First-principles data

[r2SCAN+rVV10] PtBr2 (R-3m): 5d-projected electron count per Pt site in the occupied bands = 8.8, band center ε_5d − E_VBM of occupied Pt states = -1.92 eV, 4p-projected electron count per Br site in the occupied bands = 5.2, band center ε_4p − E_VBM of occupied Br states = -3.17 eV